DFT results

According to PBEsol on r²SCAN+rVV10 geometries, H dopant on the O site at the 180° (100) domain wall in orthorhombic Pca2_1 Hf<sub>0.5</sub>Zr<sub>0.5</sub>O<sub>2</sub> (with the tetragonal pattern reversed and the polar layers in register, cations ordered in planes that alternate along c, charge +1, defect at (0.25, 0.75, 0.25) of the non-polar parent's cell, 3-fold O site, one defect per 51 Å² of wall) (remark: not checked against measurements; the two domains differ here, though by symmetry they shouldn't; the wall doesn't stay at some places; the wall slides freely from some places; uncorrected for its images' field, which can attract the wall) has a defect–domain-wall binding energy (positive = attractive) of 0.331 eV. According to r²SCAN on r²SCAN+rVV10 geometries, an Gd_Hf–V_O pair at the 180° domain wall lying in the (010) plane of the polar o-phase (Pca2₁) of Hf<sub>0.5</sub>Zr<sub>0.5</sub>O<sub>2</sub> (with the tetragonal pattern kept and the polar layers in register, cations ordered in planes that alternate along c, charge +1, defect at (0, 0, 0) and (0.25, -0.25, 0.25) of the non-polar parent's cell, 3-fold O site, one defect per 53 Å² of wall) (remark: not checked against measurements; the wall slides freely from some places; the wall is held partway through a step, so it depends on the defects' spacing; uncorrected for its images' field, which can attract the wall) has a defect–domain-wall binding energy (positive = attractive) of 0.511 eV.